Calculated properties

TaGa (Cmcm) / DFT (r2SCAN) / modulus of rigidity (G) 79 GPa / modulus of elasticity 207 GPa
Hf2BN (Cmcm) / DFT (r2SCAN) / modulus of rigidity (G) 147 GPa / modulus of elasticity 363 GPa
Zr5Sn3C (P63/mcm) / DFT (r2SCAN) / modulus of rigidity (G) 77 GPa / modulus of elasticity 190 GPa
double perovskite Ca3WO6 / DFT (r2SCAN) / modulus of rigidity (G) 70 GPa / modulus of elasticity 177 GPa
ZnIn2SnO6 (R3) / DFT (r2SCAN) / modulus of rigidity (G) 62 GPa / modulus of elasticity 166 GPa
ZrTi2Sb (Cmcm) / DFT (r2SCAN) / modulus of rigidity (G) 42 GPa / modulus of elasticity 112 GPa
Nb5GaSn2 (I4/mcm) / DFT (r2SCAN) / modulus of rigidity (G) 85 GPa / modulus of elasticity 218 GPa
Ba3La4O9 (R3) / DFT (r2SCAN) / modulus of rigidity (G) 31 GPa / modulus of elasticity 84 GPa
Mg3MoO6 (R-3) / DFT (r2SCAN) / modulus of rigidity (G) 72 GPa / modulus of elasticity 185 GPa
FeAlSi (I4mm) / DFT (r2SCAN) / modulus of rigidity (G) 105 GPa / modulus of elasticity 259 GPa
InAl2P3 (Imm2) / r²SCAN+rVV10 / modulus of rigidity (G) 45 GPa / modulus of elasticity 114 GPa
MgBe2Te3 (Cc) / DFT (r2SCAN) / modulus of rigidity (G) 27 GPa / modulus of elasticity 69 GPa